DFT results

According to r²SCAN, monoclinic trisilver tetroxide (Ag$_{3}$O$_{4}$) [P2$_{1}$/c, monoclinic] (remark: the magnetic order is undecided) has a net moment of 0.09 μB per atom.
According to r²SCAN, cubic La$_{3}$Tl [Pm$\bar{3}$m, cubic] (remark: the magnetic order is undecided) has a net moment of 0.27 μB per atom.
According to HSE, reidite (zirconium(IV) silicate) [I4$_{1}$/a, tetragonal] has a net moment of 0.00 μB per atom.
At the r²SCAN level, GdNi2Zn3 [P6/mmm] (remark: the magnetic order is undecided) shows a net moment of 1.28 μB per atom.
At the r²SCAN+rVV10 level, cubic Pr$_{3}$GeCl$_{3}$ [I4$_{1}$32, cubic] (remark: 4f moments left out) shows a net moment of 0.00 μB per atom.
At the LDA level, trigonal BiSb$_{2}$Te$_{3}$ [P$\bar{3}$m1, trigonal] shows a net moment of 0.00 μB per atom.
At the r²SCAN level, monoclinic KGdPdO$_{3}$ [C2/m, monoclinic] shows a net moment of 0.00 μB per atom.
According to r²SCAN, monoclinic niobium diphosphide (NbP$_{2}$) [C2/m, monoclinic] has a net moment of 0.00 μB per atom.
At the r²SCAN level, cubic copper(I) tetracyanoborate (CuBC$_{4}$N$_{4}$) [F$\bar{4}$3m, cubic] shows a net moment of 0.00 μB per atom.
At the r²SCAN level, Mg4Nb2O9 [P-3c1] shows a net moment of 0.00 μB per atom.
According to r²SCAN, orthorhombic MnPt$_{6}$Zn$_{5}$ [Cmmm, orthorhombic] has a net moment of 0.00 μB per atom.
At the r²SCAN+U level, rhombohedral Tl$_{2}$Ni$_{3}$F$_{8}$ [R$\bar{3}$m, rhombohedral] (remark: the magnetic order is undecided) shows a net moment of 0.46 μB per atom.
According to r²SCAN, Ni3Ga4Al3 [Im-3m] has a net moment of 0.00 μB per atom.
According to r²SCAN+rVV10, orthorhombic Ge$_{2}$SiS$_{6}$ [Ibam, orthorhombic] has a net moment of 0.00 μB per atom.
At the r²SCAN level, orthorhombic ZnGa$_{3}$ON$_{3}$ [Pmn2$_{1}$, orthorhombic] shows a net moment of 0.00 μB per atom.
According to r²SCAN+U, triclinic FeB$_{2}$O$_{4}$ [P$\bar{1}$, triclinic] has a net moment of 0.00 μB per atom.
At the r²SCAN level, orthorhombic Ti$_{3}$MoIr [Cmcm, orthorhombic] shows a net moment of 0.00 μB per atom.
According to r²SCAN, tetragonal BaCu$_{8}$P$_{4}$ [I4/m, tetragonal] has a net moment of 0.00 μB per atom.
According to r²SCAN+rVV10, rhombohedral Sc$_{8}$C$_{3}$N [R$\bar{3}$m, rhombohedral] has a net moment of 0.00 μB per atom.
According to r²SCAN, tetragonal CaRuSi [P4/nmm, tetragonal] has a net moment of 0.00 μB per atom.
At the r²SCAN+rVV10 level, tetragonal Mg$_{4}$Hg$_{11}$TiSe$_{16}$ [I$\bar{4}$2m, tetragonal] (remark: the magnetic order is undecided) shows a net moment of 0.05 μB per atom.
According to rev-vdW-DF2, NdZnI [P-3m1] (remark: 4f moments left out; the magnetic order is undecided) has a net moment of 0.11 μB per atom.
According to LDA, tetragonal Y$_{3}$Si$_{2}$ [P4/mbm, tetragonal] has a net moment of 0.00 μB per atom.
According to r²SCAN, Ho2ZnS4 [Pnma] (remark: 4f moments left out) has a net moment of 0.00 μB per atom.